[r2SCAN] NbW4PtAl2 [Pm, No. 6] (remark: doubtful: the result may have an error that comes from the set-up or the analysis): average distance from the W site to the atoms in its nearest-neighbour shell = 2.774 Å